Simulation summary

Formula, Symmetry, System, Method, Remark, Result, lab value
PtPd3, R-3m, -, HSE12s, -, calculated band gap 0.0 eV, -
Li1 P1 Se4 Zn1, "I-4, No. 82", -, PBEsol on HSE06 bands+SOC, -, electron mobility at 300 K (mean over directions) 21.44 cm²/(V s); electron mobility at 300 K (in the basal plane) 18.94 cm²/(V s); electron mobility at 300 K (along c) 26.43 cm²/(V s); hole mobility at 300 K (mean over directions) 27.96 cm²/(V s); hole mobility at 300 K (in the basal plane) 29.12 cm²/(V s); hole mobility at 300 K (along c) 25.66 cm²/(V s), -
Al1 As2 B2 Sb1, "Imm2, No. 44", -, PET-OMAD-S (machine-learned potential), -, bulk modulus 94 GPa, -
Li2 Rb1 Sb1, "Fm-3m, No. 225", -, DFT (PBEsol), -, bulk modulus 25 GPa, -
TiSnS2Te2, C2, -, DFT (r2SCAN), doubtful, hole mass (harmonic mean over directions) 1.118 m_e, -
As1 Cd1 Cs1, "P4/nmm, No. 129", -, DFT (PBEsol), -, shear modulus (Hill average) 14.26 GPa; Young's modulus (Hill average) 35.02 GPa; elastic constant C11 56.75 GPa; elastic constant C12 9.35 GPa; elastic constant C13 11.97 GPa; elastic constant C33 25.17 GPa, -
silver metaborate, "I-42d, No. 122", -, PET-MAD-S 1.6 (machine-learned potential), -, bulk modulus 200 GPa, -
As1 Au2 Cs2 P1 Rb2, "Pm, No. 6", -, DFT (PBEsol), -, hole mass (harmonic mean over directions) 1.526 m_e; shear modulus (Hill average) 6.80 GPa; Young's modulus (Hill average) 18.24 GPa; highest zone-centre vibration of the computed cell 298.6 cm⁻¹; energy of mixing from CsRbAuP and CsRbAuAs in the Ama2 structure -0.010 meV/atom; Poisson's ratio (Hill average) 0.342, -
As4 Ca3 Ga2, "C2/c, No. 15", -, hybrid DFT (HSE06), -, lattice constant a 13.01 Å; lattice constant b 10.18 Å; lattice constant c 6.647 Å; density 4.224 g/cm³; mean distance to the nearest neighbour 2.619 Å; β of the conventional cell 91.44 °, -
Ge1 Pt1 Se2 Te2, "P-1, No. 2", -, r2SCAN+rVV10, doubtful: it relaxed to a cell whose proportions differ from the given one's by over 8%, density of states within about 0.4 eV of the Fermi level 0.220 states/eV per atom; shear modulus (Hill average) 20.52 GPa; Young's modulus (Hill average) 51.45 GPa; highest zone-centre vibration of the computed cell 220.2 cm⁻¹; energy of mixing from PtSeTe and GeSeTe in the P21/m structure -4.197 meV/atom; Poisson's ratio (Hill average) 0.254, -
B2 N1 P1, "Pmn2_1, No. 31", uniaxial strain ε = -1.5% along [010], GFN1-xTB (tight binding), -, volume 9 Å³ per atom, -
platinum silicide, "Pm-3m, No. 221", -, hybrid DFT (HSE06), -, calculated band gap 0.0 eV, "PtSi (B31, Pnma): band gap 0 eV (a metal, no gap)"
CsCl-type PdIn, -, -, DFT (r2SCAN), -, density of states within about 0.4 eV of the Fermi level 0.321 states/eV per atom; shear modulus (Hill average) 33.69 GPa; Young's modulus (Hill average) 93.20 GPa; elastic constant C11 153.9 GPa; elastic constant C12 122.4 GPa; elastic constant C44 55.71 GPa, -
K3F2Br, Immm, +4.5% uniaxial strain along [100], DFT (r2SCAN), -, lattice constant a 4.504 Å; lattice constant b 5.194 Å; lattice constant c 13.19 Å; density 2.531 g/cm³; mean distance to the nearest neighbour 2.710 Å; shortest distance from Br to its first shell of neighbours 3.437 Å, -
Ag1 Mg1 Rb1 Te2, "I-4m2, No. 119", uniaxial strain ε = -1% along [001], DD-r2SCANH, -, calculated smallest direct gap 2.982 eV, -
O1 Y2, "Fddd, No. 70", -, hybrid DFT (HSE06), -, volume 20 Å³ per atom, -